At the r2SCAN + spin-orbit coupling level, p-type carriers in tetragonal TlS (space group I4/mcm, tetragonal) (remark: The undoped crystal's own electrons and holes change the coefficient by 10 μV/K or more up to 10¹⁸ per cm³ at 600 K and up to 10¹⁹ at 900 K, and the second set's often at heavier doping and lower temperature too. Those values, of which some even have their sign reversed, hang on the gap, and on giving electrons and holes the same relaxation time. r2SCAN usually makes a gap too narrow. HSE06 gives these bands a gap of 1.04 eV) shows a Seebeck coefficient at 600 K (doping 1e+18 per cm³) of 471 μV/K, a Seebeck coefficient at 600 K (doping 1e+19 per cm³) of 313 μV/K and a Seebeck coefficient at 600 K (doping 1e+20 per cm³) of 135 μV/K.
At the r2SCAN + spin-orbit coupling level, electrons in the conduction band of InSb3S6 (space group P2_1/m, monoclinic) shows a Seebeck coefficient at 600 K (doping 1e+18 per cm³) of -591 μV/K, a Seebeck coefficient at 600 K (doping 1e+19 per cm³) of -392 μV/K, a Seebeck coefficient at 600 K (doping 1e+20 per cm³) of -192 μV/K and a Seebeck coefficient at 600 K (doping 1e+21 per cm³) of -67 μV/K.
According to r2SCAN + spin-orbit coupling, electrons in NiN2Se2 (space group C2/m) (remark: The undoped crystal's own electrons and holes change the coefficient by 10 μV/K or more up to 10²⁰ per cm³ at 300 K, up to 10²¹ at 600 K and up to 10²¹ at 900 K, and the second set's often at heavier doping and lower temperature too. Those values hang on the gap, and on giving electrons and holes the same relaxation time. r2SCAN usually makes a gap too narrow. HSE06 gives these bands a gap of 0.30 eV) has a Seebeck coefficient at 600 K (doping 1e+18 per cm³) of -76 μV/K, a Seebeck coefficient at 600 K (doping 1e+19 per cm³) of -82 μV/K, a Seebeck coefficient at 600 K (doping 1e+20 per cm³) of -134 μV/K and a Seebeck coefficient at 600 K (doping 1e+21 per cm³) of -168 μV/K.
According to HSE06 + spin-orbit coupling, electrons in cubic ZrO2 (space group Fm-3m) has a Seebeck coefficient at 600 K (doping 1e+18 per cm³) of -645 μV/K, a Seebeck coefficient at 600 K (doping 1e+19 per cm³) of -447 μV/K, a Seebeck coefficient at 600 K (doping 1e+20 per cm³) of -254 μV/K and a Seebeck coefficient at 600 K (doping 1e+21 per cm³) of -103 μV/K.